Calculated properties

- Sr6Rh2Ag (11-20) surface [P-31m, no. 162], 14.7 Å film: hybrid DFT (HSE06) (remark: doubtful: it includes the strain energy of another functional's geometry) surface energy γ 0.56 J/m²
- Y2PtAg [P4/mmm], (110) surface, 9.9 Å film: r2SCAN+SOC (remark: doubtful) density of electronic states g(E) within roughly 0.2 eV on either side of the Fermi level 0.720 states/eV per atom